Crystal  Symmetry  Functional  Unscreened Drude plasma frequency ħω_p [eV]  Lowest of the three principal unscreened plasma energies [eV]  −ε′/ε″ (633 nm)  Solar absorptance of an opaque sample [%]  Daylight transmission at 10 nm thickness [%]  Width of the energy range where the principal components of Re ε differ in sign [eV]
BaAg₂Au₉  R3̄m, #166  r2SCAN  4.96  4.58  0.58  37  35  0.00